unsupported 6-cation-layer HfO₂ (-111) slab cleaved from the monoclinic P21/c phase, bare, doped with 2 N for O and 1 O vacancy per 44 Å² cell, dopants in the second cation layer / PBEsol on r2SCAN+rVV10 geometries (remark: the same calculation in r2SCAN+rVV10 missed its lab check) / segregation energy relative to dopants at the film center (negative when segregation is favored): -0.147 eV per N
the intermediate in the aqueous cleavage of the In-N bond of In(OH)2(H2O)-NH2 (a cluster model of InN) by H3PO4, 3 further explicit waters, etchant at 1 mol/L, a path on which the metal first binds the new group; at this point: with the bond whole and a new group other than water on the metal / B3LYP-D4/C-PCM / In–N distance to the leaving group: 2.259 Å
CH₂NC(CH₃)NC/CoSi(100) with mixed Co/Si termination / optB88-vdW//rev-vdW-DF2 (remark: the same calculation in rev-vdW-DF2 missed its lab check) / formation energy referenced to gas-phase CH₄, NH₃ and H₂: 4.90 eV
gas-phase dissociation nBuOH⁺ (rearranged) → CH3CH2CH2CH2O + H⁺, parent molecule: 1-butanol / ωB97M-V//ωB97X-D3(BJ) (remark: not checked against measurements) / D(0 K): 8.37 eV